HSE06 run on KLaSiS4 (space group P21/m) finished: clamped-ion dielectric permittivity ε(∞) = 4.27, refractive index (RI) = 2.07, linear birefringence = 0.231, reflectivity below the band gap = 0.121, clamped-ion polarisability = 22.0 Å³ per formula unit
r²SCAN run on Ge1 Pt1 Se1 (space group Pca2_1) finished: clamped-ion dielectric permittivity ε(∞) = 19.1, ionic permittivity = 5.27, refractive index (RI) = 4.38, linear birefringence = 0.037, reflectivity below the band gap = 0.394, clamped-ion polarisability = 11.4 Å³ per formula unit
r²SCAN run on BaSr3Ge2 (space group Pmc21) finished: clamped-ion dielectric permittivity ε(∞) = 13.9, ionic permittivity = 15.2, refractive index (RI) = 3.72, linear birefringence = 0.196, reflectivity below the band gap = 0.333, clamped-ion polarisability = 40.8 Å³ per formula unit
HSE06 run on zinc manganese palladium oxide Zn2MnPd2O8 (space group C2/m) finished: clamped-ion dielectric permittivity ε(∞) = 6.33, refractive index (RI) = 2.52, linear birefringence = 0.561, reflectivity below the band gap = 0.186, clamped-ion polarisability = 21.6 Å³ per formula unit
HSE06 run on huntite-type neodymium aluminum borate finished: clamped-ion dielectric permittivity ε(∞) = 3.05, refractive index (RI) = 1.75, linear birefringence = 0.074, reflectivity below the band gap = 0.074, clamped-ion polarisability = 17.9 Å³ per formula unit; vs expt.: refractive index 1.79 (huntite, in the basal plane)
HSE06 run on strontium silver oxide SrAg2O4 (space group I4_1/a) finished: clamped-ion dielectric permittivity ε(∞) = 6.34, refractive index (RI) = 2.52, linear birefringence = 0.523, reflectivity below the band gap = 0.186, clamped-ion polarisability = 14.7 Å³ per formula unit
r2SCAN+U+rVV10 and HSE06 run on Br1 Fe1 O3 Sr2 (space group P4/nmm) finished: clamped-ion dielectric permittivity ε(∞) = 3.98, ionic permittivity = 9.63, refractive index (RI) = 2.00, linear birefringence = 0.072, reflectivity below the band gap = 0.110, clamped-ion polarisability = 13.9 Å³ per formula unit
r2SCAN+U+rVV10 and HSE06 run on iron fluoride FeF6 (space group C2/c) (remark: has imaginary modes) finished: clamped-ion dielectric permittivity ε(∞) = 2.28, refractive index (RI) = 1.51, linear birefringence = 0.185, reflectivity below the band gap = 0.041, clamped-ion polarisability = 6.79 Å³ per formula unit, maximum polar-mode LO frequency ωLO = 1037 cm-1
HSE06 run on Ba-Ca-Au-Bi compound BaCaAuBi (space group F-43m) finished: clamped-ion dielectric permittivity ε(∞) = 22.7, refractive index (RI) = 4.77, linear birefringence = 0.000, reflectivity below the band gap = 0.427, clamped-ion polarisability = 26.3 Å³ per formula unit
HSE06 run on silver nickel cobalt fluoride AgNi2CoF8 (space group Cmmm) finished: clamped-ion dielectric permittivity ε(∞) = 4.48, refractive index (RI) = 2.12, linear birefringence = 1.150, reflectivity below the band gap = 0.128, clamped-ion polarisability = 18.6 Å³ per formula unit
r2SCAN+U and HSE06 run on Cr1 Ge1 Mo1 O6 (space group P4_2nm) finished: clamped-ion dielectric permittivity ε(∞) = 5.72, ionic permittivity = 13.7, refractive index (RI) = 2.39, linear birefringence = 0.161, reflectivity below the band gap = 0.168, clamped-ion polarisability = 13.3 Å³ per formula unit
r²SCAN run on cobalt zirconium chloride CoZr6Cl15 (space group Im-3m) finished: clamped-ion dielectric permittivity ε(∞) = 4.65, ionic permittivity = 5.16, refractive index (RI) = 2.16, linear birefringence = 0.000, reflectivity below the band gap = 0.134, clamped-ion polarisability = 70.9 Å³ per formula unit
r²SCAN run on cesium terbium fluoride Cs3TbF6 (space group Fm-3m) (remark: has imaginary modes) finished: clamped-ion dielectric permittivity ε(∞) = 2.12, refractive index (RI) = 1.46, linear birefringence = 0.000, reflectivity below the band gap = 0.034, clamped-ion polarisability = 16.0 Å³ per formula unit, maximum polar-mode LO frequency ωLO = 445 cm-1
HSE06 run on strontium palladium platinum oxide SrPdPtO6 (space group P312) finished: clamped-ion dielectric permittivity ε(∞) = 11.0, refractive index (RI) = 3.32, linear birefringence = 1.749, reflectivity below the band gap = 0.289, clamped-ion polarisability = 23.2 Å³ per formula unit
r2SCAN and HSE06 run on Sr3CuIrO6 (space group C2/c) finished: clamped-ion dielectric permittivity ε(∞) = 4.35, ionic permittivity = 7.65, refractive index (RI) = 2.09, linear birefringence = 0.230, reflectivity below the band gap = 0.124, clamped-ion polarisability = 19.1 Å³ per formula unit
HSE06 run on potassium scandium vanadium oxide K3ScV2O8 (space group P-3m1) finished: clamped-ion dielectric permittivity ε(∞) = 3.19, refractive index (RI) = 1.79, linear birefringence = 0.014, reflectivity below the band gap = 0.080, clamped-ion polarisability = 21.5 Å³ per formula unit